DFT results

PET-MAD-S 1.6 (machine-learned potential) run on wurtzite aluminum nitride (space group P63mc), lattice parameters set to GaN values finished: shear modulus (Hill average) = 120.5 GPa, Young's modulus (Hill average) = 282.5 GPa, elastic constant C11 = 323.8 GPa, elastic constant C12 = 71.34 GPa, elastic constant C13 = 48.46 GPa, elastic constant C33 = 310.0 GPa [experimental value: unstrained AlN (P63mc): shear modulus 131 GPa (ceramic, average over several tests, plate impact tests), Young's modulus 320 GPa (ceramic), C11 410 GPa, C12 148.5 GPa (single crystal, ultrasonic pulse-echo), C33 389 GPa; unstrained AlN (wurtzite, P63mc): C13 100 GPa (300 K)]
MACE-MPA-0 (machine-learned potential) run on Mg3O4Zn (space group R-3m) finished: shear modulus (Hill average) = 90.61 GPa, Young's modulus (Hill average) = 227.2 GPa, energy relative to the C2/m structure = 4.01 meV/atom
PBE run on CuInP4Sn2 (space group I-4) (remark: doubtful) finished: shear modulus (Hill average) = 35.67 GPa, Young's modulus (Hill average) = 89.82 GPa, elastic constant C11 = 93.18 GPa, elastic constant C12 = 46.96 GPa, elastic constant C13 = 46.14 GPa, elastic constant C33 = 93.97 GPa
MEAM (force field) run on Co5Cu3 (space group Fmm2) finished: shear modulus (Hill average) = 70.01 GPa, Young's modulus (Hill average) = 187.3 GPa